According to r2SCAN+rVV10, tricarbonyl(trimethylenemethane)ruthenium adsorbed on a full inhibitor layer of trichloro(propyl)silane (bound by Si(nPr)Cl3 → SiC3H7Cl* + 2 Cl*; 1.3 per nm²), less one molecule per cell, on clean ruthenium (0001) surface (slab cell with a surface area of 1.57 nm²) has a shortest Ru–Ru distance between the molecule and the surface of 2.66 Å, a nearest-neighbor distance from the molecule's C to surface Ru of 1.97 Å, a z(Ru, precursor) − z(top heavy atom, undisturbed layer) of -1.2 Å and a net Bader charge of the adsorbed molecule of -1.07 e.